{"compound": "the reaction H2* → 2 H* on Ru(10-15) precovered with 1.2 cymene per nm²", "system": "1.69 nm² cell, cymene: p-cymene", "method": "optB88-vdW//rev-vdW-DF2", "remark": "the same calculation in rev-vdW-DF2 missed its lab check on clean surfaces' barriers", "transition-state energy relative to the separately adsorbed products [eV]": 1.08, "transition-state energy relative to the gas-phase reactant [eV]": -0.64}